Q: What does GGA-PBEsol give for an In(Fe) center in alpha′-FeCo (substitution level 1/16)?
A: The mean density of states in a window of roughly ±0.4 eV centred on E_F is 0.832 states/eV per atom, the spin polarization P close to the Fermi level is -60.48 %, the net spin magnetic moment per cell is 67.92 μ_B and the largest on-site spin moment is 2.756 μ_B.

Task: estimate the HSE06 hybrid DFT result for AlYO2S [#99].
Answer: theoretical widest DOS gap near the Fermi level E_F 4.667 eV and theoretical E_LUMO − E_HOMO 4.667 eV

Q: What does HSE06 hybrid DFT give for Ni7LiCu4 [Pmm2]?
A: The total magnetic moment per atom is 0.41 μB per atom.

Q: What does r2SCAN meta-GGA give for a slab model of the (100) surface of CaK2Br4 (thickness ≈ 12 Å, indices referred to the ordered cell, I substituted for the outermost Br)?
A: The IP is 6.06 eV.

Q: What does PET-OMAD-S (machine-learned potential) give for Cd2Ca2P3 [#12]?
A: The Debye temperature from elastic constants is 334.8 K.

Task: estimate the r2SCAN+SOC result for a neutral V(Au) center (site 7 of 7) in Au11PtSr [#2] (26-site supercell, all Δμ = 0 relative to the elemental phases) (remark: doubtful: it includes the strain energy of another functional's geometry).
Answer: ΔE_f 0.39 eV

Q: What does HSE12s give for the (010) surface of ScBi3O6 [P21/c] (12.3 Å film) (remark: doubtful: the cell may not be fully relaxed)?
A: The theoretical VBM–CBM gap is 3.44 eV.

Task: estimate the HSE06 hybrid DFT result for the (001) surface of Pd2Te [I4/mmm] (16.5 Å film).
Answer: work function φ 4.16 eV